DFT results

Calculations on an O atom (bonded to 3 In and 1 Ga; 3.36 Å from the defect) at an O vacancy holding two H (charge +2; as one H on metal and a hydroxyl; the missing O was bonded to 1 In and 2 Ga; nearest metals Ga at 1.8 Å, Ga at 2.0 Å, In at 2.6 Å, In at 3.3 Å and In at 3.3 Å) in amorphous oxide of In and Ga in the atomic ratio 2:1 with r2SCAN (remark: not checked against measurements; a learned potential made the glass; includes a lasting rearrangement of the glass; without the cell's charged background, about 0.2 eV higher per unit of positive charge; with the core hole its sign may differ) yield an initial-state O 1s binding-energy shift (relative to its element's mean in the defect-free film) of 0.63 eV and an initial-state O 1s binding-energy shift (relative to the same atom without the defect) of 0.60 eV.

Calculations on an O atom (bonded to 3 Ga; 2.79 Å from the defect) at an O vacancy holding two H (charge +2; as one H on metal and a hydroxyl; the missing O was bonded to 3 Ga; nearest metals Ga at 1.9 Å, Ga at 2.2 Å, Ga at 2.3 Å, In at 3.5 Å and Ga at 3.7 Å) in amorphous oxide of In and Ga in the atomic ratio 1:5 with r2SCAN (remark: not checked against measurements; a learned potential made the glass; without the cell's charged background, about 0.2 eV higher per unit of positive charge; with the core hole its sign may differ) yield an initial-state O 1s binding-energy shift (relative to its element's mean in the defect-free film) of -0.51 eV and an initial-state O 1s binding-energy shift (relative to the same atom without the defect) of 0.04 eV.

With r2SCAN, we obtain for an O atom (bonded to 3 In; 3.88 Å from the defect) at an O vacancy holding two H (charge +2; as one H on metal and a hydroxyl; the missing O was bonded to 2 In and 2 Zn; nearest metals Zn at 2.2 Å, In at 2.2 Å, Zn at 2.3 Å, In at 2.6 Å and In at 2.9 Å) in amorphous oxide of In and Zn in the atomic ratio 2:1 (remark: not checked against measurements; a learned potential made the glass; includes a lasting rearrangement of the glass; without the cell's charged background, about 0.2 eV higher per unit of positive charge; with the core hole its sign may differ) an initial-state O 1s binding-energy shift (relative to its element's mean in the defect-free film) of 0.04 eV and an initial-state O 1s binding-energy shift (relative to the same atom without the defect) of 0.17 eV.

With r2SCAN, we obtain for an O atom (bonded to 3 In; 3.47 Å from the defect) at an O vacancy with one H 2.6 Å away (charge -1; as H on metal; the missing O was bonded to 2 In and 2 Zn; the metals nearest to the vacant site are Zn at 1.6 Å, In at 1.9 Å, In at 2.1 Å, Zn at 2.5 Å and Zn at 3.5 Å) in amorphous In-Ga-Zn-O (In:Ga:Zn = 2:1:1) (remark: not checked against measurements; a learned potential made the glass; metals trap two of the electrons, and in HSE06 such forms are almost never as stable as charge +1; without the cell's charged background, about 0.2 eV higher per unit of positive charge; with the core hole its sign may differ) an initial-state O 1s binding-energy shift (relative to its element's mean in the defect-free film) of -0.30 eV and an initial-state O 1s binding-energy shift (relative to the same atom without the defect) of 0.13 eV.

With r2SCAN, we obtain for an O atom (bonded to 1 In, 2 Ga and 1 Zn; 3.68 Å from the defect) at an O vacancy holding one H (charge +1; as H on metal; the missing O was bonded to 3 In and 1 Zn; nearest metals In at 2.2 Å, In at 2.5 Å, Zn at 2.5 Å, In at 2.5 Å and In at 3.0 Å) in amorphous In-Ga-Zn-O (In:Ga:Zn = 1:3:6) (remark: not checked against measurements; a learned potential made the glass; without the cell's charged background, about 0.2 eV higher per unit of positive charge; with the core hole its sign may differ) an initial-state O 1s binding-energy shift (relative to its element's mean in the defect-free film) of 0.64 eV and an initial-state O 1s binding-energy shift (relative to the same atom without the defect) of 0.00 eV.

With r2SCAN, we obtain for an O atom (bonded to 2 In and 1 Ga; 2.85 Å from the defect) at an O vacancy holding one H (charge -1; as H on metal; the missing O was bonded to 2 In and 1 Ga; nearest metals In at 1.9 Å, In at 1.9 Å, Ga at 1.9 Å, In at 3.3 Å and Ga at 3.5 Å) in amorphous oxide of In and Ga in the atomic ratio 1:2 (remark: not checked against measurements; a learned potential made the glass; metals trap two of the electrons, and in HSE06 such forms are almost never as stable as charge +1; without the cell's charged background, about 0.2 eV higher per unit of positive charge; with the core hole its sign may differ) an initial-state O 1s binding-energy shift (relative to its element's mean in the defect-free film) of -0.48 eV and an initial-state O 1s binding-energy shift (relative to the same atom without the defect) of 0.05 eV.

Calculations on an O atom (bonded to 1 In and 2 Ga; 3.99 Å from the defect) at an O vacancy holding one H (charge -1; as H on metal; the missing O was bonded to 1 In and 3 Zn; nearest metals In at 1.6 Å, Zn at 2.0 Å, Zn at 2.0 Å, Zn at 2.2 Å and Zn at 3.1 Å) in amorphous In-Ga-Zn-O (In:Ga:Zn = 2:1:3) with r2SCAN (remark: not checked against measurements; a learned potential made the glass; it may ionize in a larger cell; metals trap two of the electrons, and in HSE06 such forms are almost never as stable as charge +1; without the cell's charged background, about 0.2 eV higher per unit of positive charge; with the core hole its sign may differ) yield an initial-state O 1s binding-energy shift (relative to its element's mean in the defect-free film) of 0.04 eV and an initial-state O 1s binding-energy shift (relative to the same atom without the defect) of -0.02 eV.

Calculations on an O atom (bonded to 3 In and 1 Zn; 2.51 Å from the defect) at an O vacancy with one H 2.2 Å away (charge -1; as H on metal; the missing O was bonded to 4 In; the metals nearest to the vacant site are In at 1.8 Å, In at 2.0 Å, In at 2.4 Å, In at 2.6 Å and In at 3.7 Å) in amorphous In-Ga-Zn-O (In:Ga:Zn = 3:1:1) with r2SCAN (remark: not checked against measurements; a learned potential made the glass; it may ionize in a larger cell; metals trap two of the electrons, and in HSE06 such forms are almost never as stable as charge +1; without the cell's charged background, about 0.2 eV higher per unit of positive charge; with the core hole its sign may differ) yield an initial-state O 1s binding-energy shift (relative to its element's mean in the defect-free film) of -0.25 eV and an initial-state O 1s binding-energy shift (relative to the same atom without the defect) of -0.10 eV.

Calculations on an O atom (bonded to 4 In; 3.18 Å from the defect) at an O vacancy (charge +2; the missing O was bonded to 2 In and 1 Ga; nearest metals Ga at 2.0 Å, In at 2.5 Å, In at 3.0 Å, In at 3.2 Å and Ga at 3.4 Å) in amorphous oxide of In and Ga in the atomic ratio 3:1 with r2SCAN (remark: not checked against measurements; a learned potential made the glass; includes a lasting rearrangement of the glass; without the cell's charged background, about 0.2 eV higher per unit of positive charge; with the core hole its sign may differ) yield an initial-state O 1s binding-energy shift (relative to its element's mean in the defect-free film) of 0.07 eV and an initial-state O 1s binding-energy shift (relative to the same atom without the defect) of -0.06 eV.

Calculations on an O atom (bonded to 4 In; 3.16 Å from the defect) at an O vacancy holding one H (charge +1; as H on metal; the missing O was bonded to 3 In; nearest metals In at 2.1 Å, In at 2.2 Å, In at 2.2 Å, In at 3.0 Å and In at 3.5 Å) in amorphous In-Ga-Zn-O (In:Ga:Zn = 4:1:1) with r2SCAN (remark: not checked against measurements; a learned potential made the glass; without the cell's charged background, about 0.2 eV higher per unit of positive charge; with the core hole its sign may differ) yield an initial-state O 1s binding-energy shift (relative to its element's mean in the defect-free film) of 0.28 eV and an initial-state O 1s binding-energy shift (relative to the same atom without the defect) of 0.13 eV.

With r2SCAN, we obtain for an O atom (bonded to 3 In; 3.38 Å from the defect) at an O vacancy (charge 0; the missing O was bonded to 2 In and 1 Ga; nearest metals Ga at 1.6 Å, In at 2.0 Å, In at 2.3 Å, In at 3.6 Å and In at 3.7 Å) in amorphous oxide of In and Ga in the atomic ratio 1:1 (remark: not checked against measurements; a learned potential made the glass; with the core hole its sign may differ) an initial-state O 1s binding-energy shift (relative to its element's mean in the defect-free film) of -0.28 eV and an initial-state O 1s binding-energy shift (relative to the same atom without the defect) of 0.02 eV.

With r2SCAN, we obtain for an O atom (bonded to 1 Ga and 3 Zn; 2.62 Å from the defect) at an O vacancy holding one H (charge -1; as H on metal; the missing O was bonded to 1 Ga and 2 Zn; nearest metals Zn at 1.5 Å, Ga at 1.6 Å, Zn at 1.9 Å, Ga at 3.2 Å and Zn at 3.2 Å) in amorphous oxide of Ga and Zn in the atomic ratio 1:2 (remark: not checked against measurements; a learned potential made the glass; metals trap two of the electrons, and in HSE06 such forms are almost never as stable as charge +1; without the cell's charged background, about 0.2 eV higher per unit of positive charge; with the core hole its sign may differ) an initial-state O 1s binding-energy shift (relative to its element's mean in the defect-free film) of -0.42 eV and an initial-state O 1s binding-energy shift (relative to the same atom without the defect) of -0.09 eV.